Calculated properties

hydroxylated anatase TiO2(001), with 4.7 terminal OH per nm², surface Ti atom (bonded to 5 O, and to Br of the adsorbate; 1.6 Å below the adsorbate-free surface's top heavy atom; one of 4 alike) beside intact adsorbed HfBr4, coverage 0.78 per nm² / r2SCAN ΔSCF on r2SCAN+rVV10 geometries (remark: its lab check passed, but had no case like this; the real surface's full reconstruction is left out; its calibration, in a metal, may not carry over; less sure, as electrons probably drifted into a level that the hole pulls down; less sure for a transition metal in a compound) / Ti 2p3/2 binding energy (referenced to the vacuum level of the adsorbate-free surface, calibrated to one measured line): 463.00 eV